HfCo6Si2Ge4 (P-6m2)
functional: MACE-MPA-0 (machine-learned potential)
energy of formation: -0.40 eV/atom

t-selenium, -1% uniaxial deformation along [112̄0]
functional: HSE06@PBE
calculated band gap: 1.49 eV
experiment: unstrained Se (hexagonal (grey, metallic), P3121): band gap = 1.79 eV (300 K)

MnRh (No. 123)
functional: PBEsol
remark: not the ground state
density of states within about 0.2 eV of the Fermi level: 1.008 states/eV per atom
mean Fermi velocity: 4.923 10⁵ m/s
spin polarisation near the Fermi level: 24.29 %
largest spin moment on one atom: 1.299 μB
experiment: ordered moment = 2.3 μB (tetragonal CuAu (L1_0) type, for Mn, 77 K, neutron diffraction)

BiNaO₂ (No. 166), +1.5% isotropic strain within the (101̄0) plane
functional: PBE
lattice constant a: 3.534 Å
lattice constant c: 17.46 Å
density: 6.884 g/cm³
mean distance to the nearest neighbour: 2.463 Å
shortest distance from Bi to its first shell of neighbours: 2.436 Å
longest distance from Bi to its first shell of neighbours: 2.452 Å

ordered InTe₀.₅S₀.₅ (No. 43)
functional: PBEsol
remark: doubtful: it includes the strain energy of another functional's geometry
energy relative to the Pmn21 order: -10.42 meV/atom

ordered Sn₀.₅₆₂₅Si₀.₄₃₇₅ (No. 8), +2.4% isotropic strain within the (001) plane
functional: PBEsol
longest distance from Si to its first shell of neighbours: 2.671 Å
strain normal to the (001) plane: -2.293 %

Ni₂BaP₂ (No. 139), -1% isotropic strain within the (001) plane
functional: r2SCAN
density of states within about 0.2 eV of the Fermi level: 0.700 states/eV per atom

Ga₃PAs₂ (No. 156)
functional: GFN1-xTB (tight binding)
bulk modulus: 61 GPa